DFT results

1. Ni₄Pd₃Cu (space group No. 123): r²SCAN energy above competing phases 41 meV/atom, states at Fermi level 0.72 per eV per atom
2. Mg₃ZrB₆O₁₄ (space group No. 8): r²SCAN net moment 0.00 μB per atom
3. Hf₂TiNbGe₂ (space group No. 115): r²SCAN bulk modulus 152 GPa
4. NbGe₂ (space group No. 139), no spin: r²SCAN volume 16.3 Å³ per atom
5. AlSi₃C₃N (space group No. 160), (011̄5) surface plane: r²SCAN (remark: may be polar) surface energy 3.44 J/m²
6. beta-MnO₂: r²SCAN bulk modulus 256 GPa [experimental value: bulk modulus 260 GPa (pyrolusite, isothermal)]
7. Be₅B₁₂ (space group No. 160), (101̄4) surface plane: r²SCAN surface energy 1.50 J/m²
8. Mg₂O(CN₂) (space group No. 164): r2SCAN+rVV10 density 2.89 g/cm³, energy above competing phases 34 meV/atom, cohesive energy 5.47 eV/atom
9. Mn₂Co₃NiSi₃ (space group No. 193), (112̄2) surface plane: r²SCAN surface energy 1.62 J/m²
10. Mg2Ga2PN5 (space group Pc): r2SCAN+rVV10 theoretical band gap 3.06 eV
11. Sr4S3 (space group R-3m): r²SCAN energy of formation -2.10 eV per atom
12. YPtCrO₅ (space group No. 139): r2SCAN+U largest atomic moment 0.84 μB, magnetisation 0.00 T, lead of parallel spins over the best other order -3 meV per magnetic atom
13. FeAsTe (space group P21212), (120) surface, no spin: r²SCAN surface energy 1.01 J/m²
14. BaMg3O4 (space group P21/m): r²SCAN volume 12.9 Å³ per atom
15. Co2Ni4Si3 (space group Pnma): r²SCAN density 7.65 g/cm³, energy above competing phases 10 meV/atom, cohesive energy 5.12 eV/atom, states at Fermi level 0.43 per eV per atom
16. Hf2NbFe (space group P4/nmm): r²SCAN largest atomic moment 1.28 μB, magnetisation 0.00 T, size of the spin polarisation at Fermi level 1 %